crystal, symmetry, case, theory, remark, result
o-HfO2, "Pca2_1, No. 29", "Ti_Hf-H_i, charge 0, spin 1/2, about C1 symmetry, nucleus: Ti with 7 O at 2.08 to 2.34 Å and 1 H at 2.30 Å, part of the defect and with the most spin", r2SCAN on HSE06 geometries, not checked against measurements; the electron may be partly the host's own, quadrupole coupling constant eQV_zz/h for titanium-47 53.0 MHz
hydroxylated alpha-Al2O3 (1-102) carrying 4.1 × 10¹⁴ terminal and 4.1 × 10¹⁴ bridging OH per cm², -, "band of the Al-O stretch of O bonded to three Al and Hf (mixed with the Al-O stretch of OH bonded to Al; one mode per cell) at the reacting site after the step O-H* + HfCl4 → O-HfCl3* + HCl, 1.2 nm² per periodic cell", PBEsol, "such values missed their lab check in r2SCAN+rVV10; the product may have lower forms; less sure, as it couples to atoms that were held", harmonic frequency 631 cm^-1